Computed values

| formula | symmetry | system | method | result |
|---|---|---|---|---|
| BaVNiSb2 | I-4m2 | - | SevenNet-0 (machine-learned potential) | volume 26 Å³/atom |
| zinc bismuth iodide (ZnBiI) | Cmcm | uniaxial [001] strain of +1.6% | BEEF-vdW | min. optical phonon freq. at Γ (imag. as negative) 32.03 1/cm |